Computed values

Formula	Case	Theory	Remark	IR intensity increase ΔI per cell, as one line of the same peak height [km/mol]
Si(100)-(2×1) with coadsorbed OH and H (one pair per dimer, all OH along one edge of the dimer row)	gain peak (mostly the antisymmetric deformation of CH3 bonded to N) in the infrared difference spectrum (after less before, reacting groups only, field normal to the surface, 20 cm-1 line width) of the step O-H* + Hf(NEtMe)4 → O-Hf(NEtMe)3* + HNEtMe, cell area 1.2 nm²	r2SCAN+rVV10	not checked against measurements; this method's intensities are noisy on Si and Ge, and weak ones by twofold or more; the product may have lower forms	6.6